Computed values

MgPdZn2 (space group I4/mmm) was studied in r²SCAN, where its average volume per atom equals 15 Å³ per atom. Within r²SCAN, trigonal Sn3In2ZnAu4 (space group P3m1, no. 156) is found to have a net magnetization of 0.0 Bohr magnetons per atom.